First-principles data

crystal  system  functional  remark  adsorption energy prior to reaction, negative for binding [eV]  reaction energy ΔE, separated reactants → separated products [eV]  reaction energy to the adsorbed product state, referenced to the separated reactants, before desorption [eV]  product desorption energy [eV]
α-cristobalite SiO2(101) with 4.9 single silanols per nm²  reaction O-SbBr2* + H2O → O-SbBr(OH)* + HBr (co-reactant's ligand exchange; following O-H* + SbBr3 → O-SbBr2* + HBr; the grafted Sb is bonded to one O of the surface), 1.63 nm² cell  ωB97M-V//r2SCAN+rVV10 with a CCSD(T) cluster correction  not checked against measurements  -0.65  0.53  0.26  0.26